{"formula": "freestanding (101)-oriented HfO2 thin film 8 cation layers thick, cut from the ferroelectric orthorhombic Pca2_1 phase", "case": "Ps along c, 1 × (F⁻ on the + face, H⁺ on the − face) adsorbed per cell of area 36 Å²", "xc": "HSE06 on r2SCAN+rVV10 geometries", "remark": "not checked against measurements; the bare film is only metastable; sensitive to the arrangement of H", "change in ionisation energy from the bare film (from the bulk band edge, mean of both faces) [eV]": -0.19}
{"formula": "amorphous In-Ga oxide (In:Ga = 1:5)", "case": "metal with the most spin at an O vacancy (charge +1)", "xc": "r²SCAN", "remark": "not checked against measurements; a learned potential made the glass; this method's Ga and In couplings were 30 to 70% too small in two measured radicals; the isotropic part lacks core polarization; such forms are almost never the stable ones; some sites may ionize in a larger cell", "isotropic ¹¹⁵In hyperfine coupling (mean over 5 sites where that is In) [MHz]": 3690, "isotropic ¹¹⁵In hyperfine coupling (lowest of 5 sites where that is In) [MHz]": 2028, "isotropic ¹¹⁵In hyperfine coupling (highest of 5 sites where that is In) [MHz]": 6729, "scatter (1σ) of the isotropic ¹¹⁵In hyperfine coupling (over 5 sites where that is In) [MHz]": 1814}
{"formula": "amorphous oxide of Ga and Zn in the atomic ratio 1:5", "case": "Zn atom (bonded to 4 O; 3.95 Å from the defect) at interstitial H (charge -1; as a hydroxyl; nearest metals Zn at 2.2 Å, Zn at 2.3 Å, Zn at 2.3 Å, Zn at 2.4 Å and Zn at 2.5 Å)", "xc": "r²SCAN", "remark": "not checked against measurements; a learned potential made the glass; it may ionize in a larger cell; metals trap two of the electrons, and in HSE06 such forms are almost never as stable as charge +1; without the cell's charged background, about 0.2 eV higher per unit of positive charge; with the core hole its sign may differ", "initial-state Zn 1s binding-energy shift (relative to its element's mean in the defect-free film) [eV]": 0.09, "initial-state Zn 1s binding-energy shift (relative to the same atom without the defect) [eV]": 0.06}
{"formula": "bare α-Al2O3(1-102)", "case": "ordered monolayer of the carboxylic acid C13H26O2 (R-COOH → RCOO* + H*, R = dodecyl, H* on a surface anion), 2.74 molecules per nm², 2 per cell", "xc": "r2SCAN+rVV10 on rev-vdW-DF2 geometries", "remark": "this kind of calculation missed its lab check; such changes were mostly too negative", "change in work function on coating (the step in the vacuum level, with no band bending) [eV]": -1.03}
{"formula": "interstitial oxygen in amorphous gallium zinc oxide (Ga:Zn = 2:1)", "case": "at a site where it rests at charge 0 as a peroxide ion, with O bonded to Ga at 1.95 Å, Zn at 2.03 Å, Ga at 2.03 Å, and O bonded to Ga at 1.99 Å, Zn at 2.22 Å", "xc": "HISS", "remark": "a learned potential made the glass; not checked against measurements, and a related check on crystals missed; one site in one model; includes a lasting rearrangement of the glass", "transition level below conduction band (0/-2) [eV]": 2.30, "transition level above valence band (0/-2) [eV]": 1.82}
{"formula": "MoCl5* on CO-precovered Mo(110), 10.7 CO nm⁻²", "case": "1.12 nm² of surface per periodic cell", "xc": "rev-vdW-DF2", "remark": "an adsorbed state may be short-lived; only a state on top of the layer, and a chemisorbed one may have been missed; it may split as it lands", "net Bader charge on the adsorbate [e]": 0.16, "work function change on adsorption [eV]": -0.51, "highest harmonic wavenumber of the adsorbate [cm-1]": 429}
{"formula": "Si dangling bond (backed by two O and one Si) with Al in place of the Si near the interface of SiO2 on Si(001) (model 2)", "case": "at a depth of 0.9 Å in amorphous SiO2 from interface 1", "xc": "HSE", "remark": "one site in one model; the defect moves or rebonds away from this site; a hybrid's energy for a metal is a doubtful reference; not checked against measurements", "passivation reaction energy (negative if exothermic) exchanging atoms with fcc Al and Si (Fermi level at mid-gap of Si) [eV]": -1.40}
{"formula": "BiSbTe3", "sg": "P2/m, no. 10", "case": "aluminum at the antimony position (AlSb), ordered phase of the alloy", "xc": "r2SCAN+rVV10", "distance from the Al atom to its nearest neighbour, Te (charge 0) [Å]": 2.81, "displacement of the Al atom from the lattice site (charge 0) [Å]": 0.17}
{"formula": "subsurface interstitial F under the Ni/Si-terminated NiSi(010) surface", "case": "axes b < a < c, the most weakly bound atom of an adsorbed layer of 10.4 F atoms/nm² (6 per cell), with the others left on the surface, most stable site up to 2.15 Å deep", "xc": "BEEF-vdW on rescaled rev-vdW-DF2 geometries", "remark": "the same calculation in rev-vdW-DF2 missed its lab check on pure metals; a whole plane shifted sideways, so it may depend on the slab's size; metastable, as a structure with a displaced host atom lies lower; reference state: metastable, as a structure with a displaced host atom lies lower", "energy relative to F on the surface [eV]": 3.41}
{"formula": "Ge dangling bond (backed by two Si and one Ge) with added OH near the interface of SiO2 on relaxed Si0.25Ge0.75(001)", "case": "z = 1.4 Å into Si0.25Ge0.75, with z = 0 at interface 1", "xc": "r²SCAN", "remark": "one site in one model; shallow levels aren't counted; a lower structure may be missing; its depth differs with its charge", "stable charge across the gap of Si0.25Ge0.75 [e]": 0.00}
{"formula": "gaseous VCl3(NMe2)", "case": "name: trichloro(dimethylamido)vanadium", "xc": "CCSD(T)//ωB97X-D3(BJ)", "remark": "not checked against measurements; a large triples correction; spin-contaminated", "vertical ionization energy [eV]": 8.46, "adiabatic electron affinity [eV]": 2.77}
{"formula": "O vacancy plus H close to the interface between orthorhombic-phase Hf0.5Zr0.5O2(100) and amorphous SiO2", "case": "within orthorhombic-phase Hf0.5Zr0.5O2 at a distance of 5.9 Å from interface 1", "xc": "r²SCAN", "remark": "one site in one model; not checked against measurements", "binding energy (positive if bound) relative to interstitial H 6.2 Å into the orthorhombic Hf0.5Zr0.5O2 (Fermi level at mid-gap of orthorhombic Hf0.5Zr0.5O2) [eV]": 1.11, "binding energy (positive if bound) relative to interstitial H 6.2 Å into the orthorhombic Hf0.5Zr0.5O2 (Fermi level at the CBM of orthorhombic Hf0.5Zr0.5O2) [eV]": 0.46}
{"formula": "cubic diamond (C)", "case": "substitutional sulfur dopant adjacent to a carbon interstitial (S_C–C_i), lowest-energy configuration for each charge state", "xc": "r²SCAN", "lowest principal value of the elastic dipole (positive if it expands the crystal) (charge +1, Fermi level at the valence band top) [eV]": 25.0, "middle principal value of the elastic dipole (positive if it expands the crystal) (charge +1, Fermi level at the valence band top) [eV]": 44.0, "highest principal value of the elastic dipole (positive if it expands the crystal) (charge +1, Fermi level at the valence band top) [eV]": 75.3}
{"formula": "Mo substituting for Cu at the (211) twin boundary of θ-CuAl2", "case": "number of solute atoms per unit GB area = 1.36 nm⁻²", "xc": "r²SCAN", "remark": "not checked against measurements; may include another fault beside the boundary", "segregation energy from the same sort of site in bulk CuAl2 (negative if bound) (most stable site) [eV]": -0.79}
{"formula": "amorphous In-Ga-Zn-O (In:Ga:Zn = 3:1:1)", "case": "O atom (neighbours Zn at 2.02 Å (which has 5 O), In at 2.18 Å (6 O), In at 2.25 Å (6 O), In at 2.25 Å (6 O)), non-defective cell, melt-quench realization 7, spectrum broadened by 1 eV, photon energies calibrated using the experimental ZnO peak", "xc": "LAK with a full core hole on r2SCAN geometries", "remark": "such values missed their lab check; a learned potential made the glass", "onset of the O K-edge absorption (where the cross-section reaches 0.25 Mb) [eV]": 531.83, "centroid of the O K-edge absorption (over 528 to 548 eV) [eV]": 537.95, "peak energy of the O K-edge absorption (1st of 2 peaks) [eV]": 533.5, "peak energy of the O K-edge absorption (2nd of 2 peaks) [eV]": 539.0}
{"formula": "AlN(0001) carrying 0.75 F per outermost Al atom, with 3.0 N/nm² each replaced by 3 F", "case": "reaction N(surface) + 3/2 F2(g) → 3 F(surface) + 1/2 N2(g), simulation cell with a 1.00 nm² cross-section parallel to the surface", "xc": "rev-vdW-DF2//r2SCAN+rVV10", "remark": "not checked against measurements; a rebuilt layer, which a real surface needn't reach; the polar slab has an unscreened field", "mean reaction energy (from zero up to this coverage) [eV]": -11.51}
{"formula": "Al(C2H5)3 adsorbed on Al-terminated RuAl(100) precovered with 5.6 Cl per nm²", "case": "1.07 nm² of surface per periodic cell", "xc": "rev-vdW-DF2", "remark": "this method missed its lab check on clean surfaces; the search may have missed a lower arrangement of the layer; it binds differently on the clean surface", "change in adsorption energy from the clean surface (positive if weaker) [eV]": -0.07}
{"formula": "cadmium-doped InAlP2 (P-4m2) containing 6.8×10²⁰ cm⁻³ of substitutional Cd_In (6.25% of that sublattice)", "case": "chemically ordered alloy, periodic neutral impurities, r2SCAN lattice of the undoped host, spin-orbit coupling neglected", "xc": "r²SCAN", "remark": "the same calculation in HSE06 missed its lab check", "optical effective mass along c (undoped host with as many holes in rigid bands) [m_e]": 0.747, "optical effective mass perpendicular to c (undoped host with as many holes in rigid bands) [m_e]": 0.625}
{"formula": "F-covered Ge(110) with one adatom bound to each topmost Ge", "case": "etch step (*Ge)(*GeF)GeF2 + HF(g) → (*Ge)GeF3 + *GeHF (HF breaking the Ge-Ge chain bond; once the site has reacted with 1 F2), computational cell spanning 1.36 nm² in the surface plane", "xc": "r2SCAN+rVV10", "remark": "its k-points omit Γ, so the gap may be too wide", "highest occupied level of the slab (before the step, relative to vacuum) [eV]": -7.65, "lowest unoccupied level of the slab (before the step, relative to vacuum) [eV]": -5.65}
{"formula": "amorphous HfAl2O5", "case": "reaction Al-O + H2 → Al-H + H-O of one molecule with one Al-O bond, at one 1.66 Å bond picked for a low transition state, with the attacked Al bonded to 4 O, and the leaving O to 2 Al at an angle of 139° to the bond", "xc": "r2SCAN+rVV10", "remark": "a learned potential made the glass; other bonds change too; the attacked bond doesn't fully break", "zero-point correction to the transition-state energy (relative to the free gas and the empty glass) [eV]": 0.24, "zero-point correction to the reaction energy (from the free gas and the empty glass) [eV]": 0.25}
{"formula": "clean (10-10) facet of GaN", "case": "ordered monolayer of the sulfonic acid C12H26O3S (R-SO3H → RSO3* + H*, R = dodecyl, H* on a surface anion), packing density 4.06 molecules/nm², 2 per supercell", "xc": "rev-vdW-DF2", "remark": "not checked against measurements", "reaction energy per molecule (from the uncoated surface and the gas, negative if favourable) [eV]": -4.35, "reaction energy per area (from the uncoated surface and the gas, negative if favourable) [eV/nm²]": -17.6}
{"formula": "interstitial oxygen near the interface between amorphous Al2O3 and the underlying amorphous SiO2", "case": "in a-Al2O3, 0.5 Å from interface 2, nearest neighbours 1 O + 1 Si (q = +1) and 1 Al + 1 Si (q = -2)", "xc": "HSE", "remark": "one site in one model; the defect moves or rebonds away from this site; this method missed its lab check", "isotropic O-17 hyperfine coupling of the atom with the most spin (charge state -1) [MHz]": -82.2}
{"formula": "amorphous oxide of In and Ga in the atomic ratio 3:1", "case": "In atom (bonded to 5 O and 1 H; to 6 O without the defect; 2.28 Å from the defect) at interstitial H (charge -1; as H on metal; nearest metals Ga at 1.6 Å, In at 2.3 Å, In at 3.0 Å, Ga at 3.4 Å and In at 3.5 Å)", "xc": "HSE06 on r2SCAN geometries", "remark": "such values missed their lab check, which had only other elements; a learned potential made the glass; usually not the lowest form at this charge; includes a lasting rearrangement of the glass", "quadrupole coupling C_Q of ¹¹⁵In [MHz]": 257}
{"formula": "β-Ga2O3", "sg": "C2/m", "case": "Ag on Ga's site, charge 0, spin 1, on the Ga site with 6 O at a mean 2.00 Å, about Cs symmetry, nucleus: Ga with 6 O at 1.93 to 2.09 Å, 3.13 Å from the atom with the most spin, mean of 2 alike", "xc": "PBEsol on HSE06 geometries", "quadrupole coupling eQVzz/h of ⁶⁹Ga [MHz]": 11.9, "net spin on the atom (in its Voronoi cell) [electrons]": -0.002}
{"formula": "Ta2N", "sg": "P-31m, no. 162", "case": "bromine interstitial (Br_i), in equilibrium with Br2 at 1 bar, compound phases excluded", "xc": "RPBE on rescaled r2SCAN geometries", "remark": "not checked against measurements; the lowest interstitial has a host atom off its site, which may take a high barrier to reach; in the undisturbed crystal it would dissolve less, bind to vacancies more strongly and perhaps move faster; the small cell strains the interstitial, raising its energy", "log10 of the solubility in Br atoms per host atom (100 °C)": -111.6, "log10 of the solubility in Br atoms per host atom (400 °C)": -64.0, "log10 of the solubility in Br atoms per host atom (800 °C)": -42.0}
{"formula": "silicon dangling bond back-bonded to three carbon atoms near the interface of Al2O3 with the (0001) face of 4H-SiC", "case": "0.9 Å into the 4H-SiC from interface 1, the Si face, (0001), of 4H-SiC against Al2O3, total charge +1, reaction: Si-H → bare Si + H in a nearby bond", "xc": "r²SCAN", "remark": "one path at one site in one model; the end is hardly a minimum; only H's modes are counted; the same calculation in HSE06 missed its lab check", "zero-point correction to the forward barrier (with hydrogen) [eV]": 0.012, "zero-point correction to the forward barrier (with deuterium) [eV]": 0.008, "zero-point correction to the reverse barrier (with hydrogen) [eV]": -0.034, "zero-point correction to the reverse barrier (with deuterium) [eV]": -0.024, "zero-point correction to the reaction energy (with hydrogen) [eV]": 0.046, "zero-point correction to the reaction energy (with deuterium) [eV]": 0.032}
{"formula": "RhH(CO)3 + GeH4 → RhH2(GeH3)(CO)3 (gas phase, oxidative addition)", "xc": "ωB97X-D3(BJ)", "Hirshfeld charge on the Rh in the first reactant [e]": 0.07, "Ge-H distance (reacting bond in the second reactant) [Å]": 1.53, "Ge-H Mayer bond order (reacting bond in the second reactant)": 0.96, "Hirshfeld charge on the Ge in the second reactant [e]": 0.24}
{"formula": "amorphous oxide of In and Ga in the atomic ratio 2:1", "case": "O atom (bonded to 1 In and 2 Ga at 1.87 to 2.17 Å), no defects, quench #5", "xc": "r2SCAN with semicore states", "remark": "such values missed their lab check; a learned potential made the glass", "quadrupole coupling C_Q of ¹⁷O [MHz]": 5.20}
{"formula": "amorphous In-Ga-Zn-O (In:Ga:Zn = 3:2:1)", "case": "O atom (bonded to 2 Ga and 2 Zn; 2.71 Å from the defect) at interstitial H (charge +1; as a hydroxyl; nearest metals Ga at 2.2 Å, Ga at 2.4 Å, Zn at 2.5 Å, In at 3.0 Å and In at 3.0 Å)", "xc": "LAK on r2SCAN geometries", "remark": "such values missed their lab check; a learned potential made the glass", "quadrupole coupling C_Q of ¹⁷O [MHz]": 3.36}
{"formula": "gas-phase ion-pair formation e⁻ + HfBr(NMe2)3 → HfBr(NMe2)2⁻ + NMe2⁺ (rearranged) + e⁻", "xc": "B2GP-PLYP-D3(BJ)//ωB97X-D3(BJ)", "remark": "not checked against measurements", "thermochemical threshold energy at 0 K [eV]": 9.55}
{"formula": "reaction Rh(EtCp)(chd)* → Rh(chd)* + (EtCp)* on Rh(111) precovered with 5.7 NH per nm²", "case": "1.57 nm² cell, chd: 1,3-cyclohexadiene", "xc": "harmonic transition-state theory on rev-vdW-DF2", "remark": "this method missed its lab check on clean surfaces' barriers; DFT didn't follow the whole path; may be too fast, as any rise to the separated fragments isn't counted", "log10 of the forward rate constant in s⁻¹ (200 °C)": -8.4, "log10 of the forward rate constant in s⁻¹ (300 °C)": -4.7, "log10 of the forward rate constant in s⁻¹ (400 °C)": -2.1, "log10 of the reaction probability per collision from the gas (300 °C, if the layer doesn't block it)": -14.4}
{"formula": "adsorbate-free Ir (111) facet", "case": "C atom (in C7H9; bonded to H and 2 C, and to Ir of the surface; C-C 1.49 to 1.50 Å, C-surface Ir 2.12 Å) of the adsorbed product of the step Ru(EtCp)2 → Ru(EtCp)* + EtCp*, 0.98 nm⁻² coverage", "xc": "r2SCAN ΔSCF on r2SCAN+rVV10 geometries", "remark": "not checked against measurements; the product may have lower forms", "core-level C 1s binding-energy shift (relative to C bonded to H, 2 C and Ru in gaseous Ru(EtCp)2, the lower in binding energy of 2 such, after adding the adsorbate-free surface's work function) [eV]": -0.34, "initial-state part of the C 1s shift (relative to C bonded to H, 2 C and Ru in gaseous Ru(EtCp)2, the lower in binding energy of 2 such, after adding the adsorbate-free surface's work function) [eV]": 1.94, "final-state (screening) part of the C 1s shift (relative to C bonded to H, 2 C and Ru in gaseous Ru(EtCp)2, the lower in binding energy of 2 such, after adding the adsorbate-free surface's work function) [eV]": -2.28}